First-principles data

## MoNb₂Ge [P4₂/mmc, no. 131], pair: Mo Nb
PET-MAD, in a cluster expansion on structures that the potential relaxed and DFT didn't results
antisite fraction at 1000 K from an MLIP-based cluster expansion: 66.7 %
energy of ordering from the cluster expansion of a machine-learned force field: -3 meV atom⁻¹

## Pb₃Zr₅Sb [P6₃/mcm, no. 193]
r2SCAN results
solar absorptivity of a planar surface: 48 %
plasmonic figure of merit −ε′/ε″ at 300 nm: 0.00
optical reflectance for 300 nm light: 49 %
luminous transmittance in daylight (10 nm film): 29 %
reflectance difference between polarizations at 300 nm: 3 points
intermediate-to-maximum principal plasma frequency ratio: 0.57

## HfZnF₆ [P4₂/m, no. 84]
r2SCAN results
average volume per atom: 11 Å³/atom

## SnInF₃ [P4/nmm, no. 129]
r2SCAN results
enthalpy of formation: -2.1 eV atom⁻¹